First-principles data

Formula  Theory  Remark  Result
transfer of one H atom from adsorbed cyclo[CH$_{2}$CHCHCHCHCH] to the Rh(211) surface to leave adsorbed C$_{6}$H$_{6}$  rev-vdW-DF2  -  C–H distance in the transition state, breaking bond 1.44 Å; imaginary frequency of the transition state (magnitude, rigid slab) 683 cm^-1; transition-state net Bader charge of the adsorbate -0.08 e; change in forward activation energy on including zero-point energy -0.12 eV
the reaction CH2CH2OH* + O* → CHCH2OH* + OH* on Ru(0001)  rev-vdW-DF2  -  C–H distance in the transition state, breaking bond 1.56 Å; H-O bond length in the transition state (forming bond) 1.27 Å; imaginary frequency of the transition state (magnitude, rigid slab) 1523 cm^-1; transition-state net Bader charge of the adsorbate -0.98 e; change in forward activation energy on including zero-point energy -0.15 eV
the reaction CH2CCCH2CHC* → CH2CCCHCHC* + H* on Ir(211)  rev-vdW-DF2  -  C–H distance in the transition state, breaking bond 1.51 Å; imaginary frequency of the transition state (magnitude, rigid slab) 924 cm^-1; transition-state net Bader charge of the adsorbate -0.53 e; change in forward activation energy on including zero-point energy -0.20 eV
the reaction CH3CCHC(CH3)O* + O* → CH3CCHC(CH2)O* + OH* on Mo(110)  rev-vdW-DF2  -  C–H distance in the transition state, breaking bond 1.51 Å; H-O bond length in the transition state (forming bond) 1.16 Å; imaginary frequency of the transition state (magnitude, rigid slab) 1109 cm^-1; transition-state net Bader charge of the adsorbate -2.45 e; change in forward activation energy on including zero-point energy -0.16 eV
the reaction CH3N* → CH2N* + H* on Si-terminated tetragonal MoSi2(112)  rev-vdW-DF2  the surface itself rearranges; the barrier may be too low, as DFT didn't follow the whole path  C–H distance in the transition state, breaking bond 1.89 Å; imaginary frequency of the transition state (magnitude, rigid slab) 292 cm^-1; transition-state net Bader charge of the adsorbate -1.56 e; change in forward activation energy on including zero-point energy -0.16 eV